Computed values

[r²SCAN] ScCo₂Al intermetallic (Pmma, no. 51): Vzz at the Sc nucleus = 2.81 ×10²¹ V/m², (Vxx − Vyy)/Vzz at the Sc site = 0.11, Sc NQCC (absolute value) = 15.0 MHz, Sc NQR frequency ν_NQR (highest line) = 3.20 MHz, Vzz at the Al nucleus = 1.67 ×10²¹ V/m², (Vxx − Vyy)/Vzz at the Al site = 0.03
[r²SCAN] CrMnAl intermetallic (I4mm, no. 107): theoretical band gap = 0.00 eV
[r2SCAN+rVV10] BaScMgBi₂ intermetallic (I-4m2, no. 119) (remark: metallic, and in good metals electrons carry most of the heat): B/G = 1.99, longitudinal wave velocity = 3.12 km/s, transverse sound velocity = 1.71 km/s, Debye velocity = 1.91 km/s, T_Debye = 179 K, minimum lattice contribution to the thermal conductivity = 0.36 W/(m·K)
[r2SCAN+rVV10] magnesium mercury zinc selenide (MgHgZn₂Se₄) (I-42m, no. 121): ΔE_hull = 29 meV atom⁻¹, cohesive energy Ec = 2.91 eV per atom, mass per unit volume = 5.62 g/cm3, E_form (SOC) = -0.819 eV per atom
[r²SCAN] scandium rhodium selenide (Sc₇Rh₂Se₂) (Imm2, no. 44): B0 = 89 GPa
[r²SCAN] La5Co2Ag (I4/mcm): NN La–Co separation = 2.97 angstrom, NN La–Ag separation = 3.42 angstrom
[r²SCAN] silver tin arsenide (AgSn₅As₄) (I4/mmm, no. 139): volume-specific absorption cross-section σ_abs/V of a small sphere in H₂O (400–700 nm) = 7.6 μm²/μm³, volume-specific absorption cross-section σ_abs/V of a small sphere in H₂O (700–1350 nm) = 2.6 μm²/μm³
[r²SCAN] yttrium rhodium zinc silicide (Y₃Rh₉Zn₃Si₂) (P-62m, no. 189): reflectivity at 450 nm = 47 %, reflectivity at 550 nm = 54 %, reflectivity at 633 nm = 55 %, reflectivity at 650 nm = 55 %